DFT results

| Compound | Symmetry | Functional | Shear modulus [GPa] | Tensile modulus [GPa] |
|---|---|---|---|---|
| Ta3IrGe2C | Fd-3m | DFT-PBEsol | 122 | 314 |
| TiNb2C2 | R-3m | DFT-r2SCAN | 141 | 352 |